Computed values

## amorphous In-Ga-Zn-O (In:Ga:Zn = 3:1:1), Zn atom (with a share of the trapped electrons; neighbours O at 1.96 and 2.06 Å; nearest metal Zn at 2.51 Å; 1.87 Å from the defect) at an O vacancy with one H 2.1 Å away (charge -1; as H on metal; the missing O was bonded to 1 In and 3 Zn; the metals nearest to the vacant site are Zn at 1.6 Å, Zn at 1.9 Å, In at 2.0 Å, Zn at 2.7 Å and Zn at 3.3 Å)
r2SCAN ΔSCF results
remark: not checked against measurements; a learned potential made the glass; it may ionize in a larger cell; metals trap two of the electrons, and in HSE06 such forms are almost never as stable as charge +1; without the cell's charged background, about 0.2 eV higher per unit of positive charge
zinc 2p core-level binding energy minus its mean value in the film without defects: 0.27 eV

## amorphous In-Ga-Zn-O (In:Ga:Zn = 2:1:1), nearest metal to an H on metal at an O vacancy holding one H (charge +1)
LAK ΔSCF on r2SCAN geometries results
remark: not checked against measurements; a learned potential made the glass; without the cell's charged background, about 0.2 eV higher per unit of positive charge; some sites include a lasting rearrangement of the glass
Zn 2p CLS (min. of 7 Zn sites, site BE minus average Zn BE in the defect-free film): 0.20 eV
Zn 2p core-level shift (CLS) from the mean Zn 2p BE of the defect-free film, maximum across the 7 sites that are Zn: 0.89 eV
mean Zn 2p binding-energy shift of the 4 sites coordinated by 3 O and 1 H, referenced to the mean for Zn in the defect-free film: 0.46 eV
mean Zn 2p binding-energy shift of the 3 sites coordinated by 4 O and 1 H, referenced to the mean for Zn in the defect-free film: 0.41 eV

## zinc-blende ZnSe, complex of a N substitutional on Se and a missing Se atom, charge +1, atom: Zn with 1 N at 1.91 Å and 2 Se at 2.46 Å, 1.9 Å from the defect
PBEsol ΔSCF on r2SCAN geometries results
remark: such values missed their lab check, which had only other elements
Zn 2p core-level shift relative to the perfect crystal: 0.40 eV

## amorphous Ga-Zn-O with Ga:Zn = 5:1, Zn atom (with a share of the trapped electrons; neighbours O at 2.00, 2.08 and 2.18 Å; nearest metal Ga at 2.51 Å; 2.6 Å from the defect) at interstitial H (charge -1; as a hydroxyl; nearest metals Ga at 2.4 Å, Ga at 2.6 Å, Zn at 2.6 Å, Ga at 2.7 Å and Zn at 2.9 Å)
HSE06 ΔSCF on r2SCAN geometries results
remark: not checked against measurements; a learned potential made the glass; metals trap two of the electrons; includes a lasting rearrangement of the glass; without the cell's charged background, about 0.2 eV higher per unit of positive charge
zinc 2p core-level binding energy minus its mean value in the film without defects: 0.74 eV

## amorphous In-Ga-Zn-O (In:Ga:Zn = 1:3:6), Zn atom (with a share of the trapped electrons; neighbours O at 1.99, 2.05 and 2.11 Å; nearest metal Ga at 2.41 Å; 4.47 Å from the defect) at an O vacancy holding one H (charge -1; as H on metal; the missing O was bonded to 1 Ga and 3 Zn; nearest metals Ga at 1.8 Å, Zn at 2.0 Å, Zn at 2.0 Å, Zn at 2.6 Å and In at 3.3 Å)
r2SCAN ΔSCF results
remark: not checked against measurements; a learned potential made the glass; it may ionize in a larger cell; metals trap two of the electrons, and in HSE06 such forms are almost never as stable as charge +1; without the cell's charged background, about 0.2 eV higher per unit of positive charge
zinc 2p core-level binding energy minus its mean value in the film without defects: -0.24 eV

## amorphous In-Ga-Zn oxide (In:Ga:Zn = 2:1:3), Zn atom (neighbours O at 1.95, 1.96 and 2.00 Å; H at 1.66 Å; nearest metal Zn at 2.76 Å; 1.66 Å from the defect) at an O vacancy holding one H (charge +1; as H on metal; the missing O was bonded to 1 Ga and 3 Zn; nearest metals Zn at 1.8 Å, Zn at 2.0 Å, Zn at 2.3 Å, Ga at 2.9 Å and Zn at 3.4 Å)
LAK ΔSCF on r2SCAN geometries results
remark: not checked against measurements; a learned potential made the glass; without the cell's charged background, about 0.2 eV higher per unit of positive charge
zinc 2p core-level binding energy minus its mean value in the film without defects: -0.28 eV

## amorphous Ga-Zn oxide (Ga:Zn = 1:5), Zn atom (with a share of the trapped electrons; neighbours O at 1.98, 2.04 and 2.09 Å; nearest metal Zn at 2.44 Å; 2.46 Å from the defect) at interstitial H (charge -1; as a hydroxyl; nearest metals Zn at 2.4 Å, Zn at 2.5 Å, Zn at 2.5 Å, Zn at 2.8 Å and Zn at 3.1 Å)
HSE06 ΔSCF on r2SCAN geometries results
remark: not checked against measurements; a learned potential made the glass; it may ionize in a larger cell; metals trap two of the electrons, and in HSE06 such forms are almost never as stable as charge +1; without the cell's charged background, about 0.2 eV higher per unit of positive charge
zinc 2p core-level binding energy minus its mean value in the film without defects: -0.64 eV

## amorphous HfO2 on amorphous In3GaZn2O8, Zn atom (bonded to 4 O at 1.90 to 2.12 Å; 2.1 Å from the defect's centre; 5.5 Å into the amorphous In3GaZn2O8 from the interface) at an O vacancy (charge +2; 4.0 Å into the amorphous In3GaZn2O8 from the interface) in a stack
HSE06 ΔSCF results
remark: atoms' shifts narrowly missed their lab check; one small model of the interface; atoms move off their sites; the defect has rebonded away from its first site
Zn 2p binding energy shift relative to the average inside the defect-free amorphous In3GaZn2O8: 0.65 eV

## amorphous In-Ga-Zn oxide (In:Ga:Zn = 2:1:2), metal with a share of the trapped electrons at an O vacancy (charge 0)
LAK ΔSCF on r2SCAN geometries results
remark: not checked against measurements; a learned potential made the glass; some sites may ionize in a larger cell; some sites include a lasting rearrangement of the glass
avg. ΔBE(Zn 2p) (12 Zn sites, vs. mean Zn BE of the defect-free film): 0.05 eV
Zn 2p CLS (min. of 12 Zn sites, site BE minus average Zn BE in the defect-free film): -0.36 eV
Zn 2p core-level shift (CLS) from the mean Zn 2p BE of the defect-free film, maximum across the 12 sites that are Zn: 0.48 eV
1-sigma scatter of the Zn 2p core-electron binding energy shift (ΔCEBE) across 12 sites where the atom concerned is zinc: 0.26 eV

## amorphous In-Ga-Zn-O (In:Ga:Zn = 3:2:1), Zn atom (neighbours O at 1.83, 1.91 and 2.05 Å; nearest metal Ga at 3.13 Å; 2.4 Å from the defect) at an O vacancy (charge +2; the missing O was bonded to 2 In, 1 Ga and 1 Zn; nearest metals In at 2.3 Å, In at 2.3 Å, Ga at 2.3 Å, Zn at 2.4 Å and Ga at 3.6 Å)
r2SCAN ΔSCF results
remark: not checked against measurements; a learned potential made the glass; includes a lasting rearrangement of the glass; without the cell's charged background, about 0.2 eV higher per unit of positive charge
zinc 2p core-level binding energy minus its mean value in the film without defects: 1.34 eV

## amorphous In-Ga-Zn-O (In:Ga:Zn = 1:1:2), Zn atom (with a share of the trapped electrons; neighbours O at 1.94, 2.05 and 2.23 Å; nearest metal In at 2.68 Å; 1.95 Å from the defect) at an O vacancy with one H 4.8 Å away (charge -1; as H on metal; the missing O was bonded to 1 In and 2 Zn; the metals nearest to the vacant site are In at 1.4 Å, Zn at 2.0 Å, Zn at 2.5 Å, Zn at 3.1 Å and Zn at 3.3 Å)
HSE06 ΔSCF on r2SCAN geometries results
remark: not checked against measurements; a learned potential made the glass; metals trap two of the electrons, and in HSE06 such forms are almost never as stable as charge +1; without the cell's charged background, about 0.2 eV higher per unit of positive charge
zinc 2p core-level binding energy minus its mean value in the film without defects: 0.05 eV

## amorphous In-Zn oxide (In:Zn = 5:1), Zn atom (neighbours O at 1.93, 1.99, 2.01 and 2.05 Å; nearest metal In at 3.07 Å), defect-free, quenched sample 7
HSE06 ΔSCF on r2SCAN geometries results
remark: not checked against measurements; a learned potential made the glass
zinc 2p core-level binding energy minus its mean value in the film without defects: 0.22 eV